formula, space group, case, method, remark, result
InGa3AlSb5, Cm, -, GAM, doubtful: it includes the strain energy of another functional's geometry, ΔH_f -0.01 eV per atom
K2LaRuO6, Fm-3m, "Rb substituting for K, 1 in 6", BLYP, -, DOS near E_F (about ±0.4 eV) 0.494 states/eV per atom
Cs6P2Se5S, Cm, -, PBEsol+D3(BJ), doubtful: it includes the strain energy of another functional's geometry, energy relative to the composition-weighted average of Cs3PS3 and Cs3PSe3 in their R3m forms 2.647 meV per atom
TiCu2Al, P6_3/mmc, "Fe substituting for Cu (Fe_{Cu}), 1 in 16", PBEsol, "doubtful: the average over energy may be far from the value at the Fermi level itself, and can even change the other way", DOS near E_F (about ±0.4 eV) 0.493 states/eV per atom
Ti8Ta, I4/mmm, "(110) surface, 12.2 Å film", PBEsol, -, work function Φ 4.26 eV
BaIr2Ga9, P6/mmm, "neutral Ba-on-Ir antisite, 24-atom cell", r²SCAN, -, maximum change in position of a host atom 0.286 Å
Ge3Si2C, P3m1, "neutral Ge vacancy (next to 3 Ge and 1 Si), 24-atom cell, from the pure elements", LDA, doubtful: it includes the strain energy of another functional's geometry, ΔE_f 1.54 eV
Mg2Pd5Al (100) surface, Pbam, 10.8 Å film, PBEsol, -, work function Φ 4.15 eV
antifluorite K2Po (111) surface, -, 9.6 Å film, HSE06, -, electron affinity (EA) 1.58 eV
Hf3Co6B3Si2Ge, Fmm2, -, HSE06, -, calculated E_g 0.00 eV
In2SbP, P-4m2, -, r²SCAN, -, bulk modulus 53 GPa
Ta3Cu2Al3, P3m1, -, PBEsol, without LO-TO splitting, maximum zone-center phonon frequency (no LO-TO splitting) 345 cm⁻¹
Ga3AlAsSb3, Pmm2, "Si substituting for Ga (Si_{Ga}) (next to 4 Sb), 1 in 12", r²SCAN, -, calculated max. energy gap near E_F 0.514 eV; calculated E_LUMO − E_HOMO 0.000 eV
NaLiMnI4, I-4, -, r²SCAN, -, atomic volume 41.1 Å^3/atom
Ba2SrPbSe4, P2/m, "neutral Pb-on-Se antisite (next to 3 Ba, 2 Pb and 1 Sr), 32-atom cell", r2SCAN+rVV10, -, total spin magnetic moment of the cell 2 μB; maximum site-projected spin moment 0.702 μB
ZrTiTe4, C2/m, -, r2SCAN+D3(BJ), -, ΔH_f -0.94 eV per atom